Computed values

* Cu3In5Sn3Sb (Amm2, No. 38): PBEsol density of states N(E) averaged over approximately EF ± 0.4 eV 0.400 states/eV per atom
* TaNbVN3 (P3m1, No. 156): PET-OMAD-S (machine-learned potential) E_form -1.33 eV per atom
* HfWN2 (P-6m2, No. 187), at 7.5 GPa: PBE volume per atom 10.7 Å³/atom
* MgZnSe2 (R3m): PET-MAD-S 1.6 (machine-learned potential) second-order elastic constant C44 18.74 GPa
* PdNi3Ge4 (Pm, No. 6), uniaxial [100] strain of -3%: SevenNet-0 (machine-learned potential) strain-induced change in total energy 2.292 meV/atom, uniaxial stress (tension positive) -1.720 GPa
* GaAlBP3 (C222_1, No. 20), +4.5% shear deformation between [010] and [001]: PBEsol direction-averaged hole mass mh (harmonic mean) 0.347 m_0
* Al6Sb5Bi (P-4m2, No. 115): PET-OMAD-S (machine-learned potential) second-order elastic constant C44 36.63 GPa
* In3Ga3WO12 (R3, No. 146): HSE06 computed min. direct gap 3.688 eV
* Sc3Ga2N5 (C2/m, No. 12): MACE-MPA-0 (machine-learned potential) E_form -1.16 eV per atom
* In2AlP2As (P3m1): SevenNet-0 (machine-learned potential) E_form -0.33 eV per atom
* GaSc5N6 (P-6m2): LDA volume per atom 12.4 Å³/atom
* Mo2S3Se (P3m1, No. 156), uniaxial [11-20] strain of +0.5%: PBE+D3(BJ) strain-induced change in total energy 0.240 meV/atom, uniaxial stress (tension positive) 1.014 GPa
* Sc3GaO6 (R3), +1.2% uniaxial strain along [1-100]: LDA strain-induced change in total energy 1.036 meV/atom, uniaxial stress (tension positive) 2.715 GPa
* zinc silicon nitride (R3m, No. 160), (0001) biaxial strain, ε = +1.6%: PET-OMAD-S (machine-learned potential) lowest ω_opt(Γ) (< 0 if imaginary) 165.9 1/cm
* InAl5N5As (P3m1): LDA density of states N(E) averaged over approximately EF ± 0.4 eV 0.127 states/eV per atom
* Mo4Cr2InO17 (P-3m1, No. 164): PBE+U net spin moment 0.12 μB/atom